| formula | symmetry | functional | remark | bulk over shear modulus | longitudinal sound speed [km/s] | transverse sound speed [km/s] | mean sound speed [km/s] | Debye temperature [K] | minimum lattice thermal conductivity [W/(m K)] |
|---|---|---|---|---|---|---|---|---|---|
| AmI2 (americium diiodide) | P21/c | r²SCAN+rVV10 | - | 1.87 | 2.23 | 1.24 | 1.38 | 122 | 0.23 |
| FeRu3Ga2 | P4/mmm | r²SCAN | metallic, and in good metals electrons carry most of the heat | 2.09 | 6.02 | 3.25 | 3.63 | 457 | 1.2 |
| Sc6Al2C | Fm-3m | r²SCAN | metallic, and in good metals electrons carry most of the heat | 1.36 | 7.06 | 4.30 | 4.75 | 522 | 1.2 |
| HfRhCu4 | F-43m | r²SCAN | metallic, and in good metals electrons carry most of the heat | 2.73 | 4.95 | 2.45 | 2.76 | 348 | 0.99 |